N12 run on Ga4Sc3Ge2(10-10) surface [P-62m, no. 189], 17.8 Å thick (remark: doubtful: it includes the strain energy of another functional's geometry) finished: γ_surf = 1.20 J m⁻²
HSE06 run on AlZr6As2(10-10) surface [P-62m, no. 189], 12.7 Å thick (remark: doubtful: it includes the strain energy of another functional's geometry) finished: γ_surf = 1.79 J m⁻²
PBEsol run on NbCuO3(010) surface [P-1, no. 2], 4.5 Å thick finished: γ_surf = 0.62 J m⁻²
HSEsol run on ordered RbAuSe0.5Te0.5(010) surface [Amm2, no. 38], 7.0 Å thick (remark: doubtful: it includes the strain energy of another functional's geometry) finished: γ_surf = 0.15 J m⁻²
PBEsol run on Pd3Se(100) surface [Cmcm, no. 63], 11.5 Å thick finished: γ_surf = 1.55 J m⁻²
PBEsol run on GaO (gallium monoxide) [Immm, no. 71], (010) facet, 6.0 Å thick finished: γ_surf = 0.59 J m⁻²
HSE06 run on MoTa3(010) surface [Immm, no. 71], 4.6 Å thick (remark: doubtful: it includes the strain energy of another functional's geometry) finished: γ_surf = 2.83 J m⁻²
LDA run on In3NP2(010) surface [Imm2, no. 44], 11.9 Å thick (remark: doubtful: it includes the strain energy of another functional's geometry) finished: γ_surf = 0.81 J m⁻²